Computed values

In2O3(110)/cubic ZrO2(110) was studied in r2SCAN+rVV10 with HSE06 band edges, where its valence-band offset (In2O3 minus ZrO2) equals -0.339 eV and its conduction-band offset (In2O3 minus ZrO2) equals -2.73 eV.

Pnma SrHfO3(010) on P4/nmm SnO(001) was studied in r2SCAN+rVV10 with HSE06 band edges, where its valence-band offset (SrHfO3 minus SnO) equals -2.42 eV and its conduction-band offset (SrHfO3 minus SnO) equals 3.08 eV.